Simulation summary

At the r2SCAN+SOC level, Na2(NH3)3BC3N3 [Cmc21] shows a valence spin splitting of 0.00 meV and a conduction spin splitting of 0.00 meV.